Formula & Symmetry & System & Functional & Remark & Result & measured \\
\hline
Nb2Zr & Fmmm, #69 & (010) surface plane, 19.7 Å film & PW91 & - & density of states at the Fermi level 1.547 states/eV per atom & - \\
CsK3Ag2SbBi & Pm, #6 & - & GGA-PBE & - & energy of mixing from K4Ag2SbBi and Cs4Ag2SbBi in the Amm2 structure 12.79 meV/atom & - \\
L12 NiFe3 & - & (111) surface plane, 10.0 Å film & GGA-PBE & doubtful: it includes the strain energy of another functional's geometry & surface energy 2.13 J/m² & - \\
Au & Fm-3m & (111) surface, 4.7 Å film & PBE+D4 & - & surface energy 1.20 J/m² & Au (Fm-3m): mean surface energy = 1.4 J/m² (solid-vapor) \\